{"compound": "Ac₄BiTe₃", "space_group": "I4/mmm, tetragonal", "method": "r²SCAN", "volume [Å³ per atom]": 39}